DFT results

At the AM05 level, Pd4Mg3Al (No. 123) (P4/mmm ordered phase, 33% dissimilar pairs) (remark: doubtful: it includes the strain energy of another functional's geometry) shows an energy relative to the ordered Im-3m structure of -8.018 meV/atom.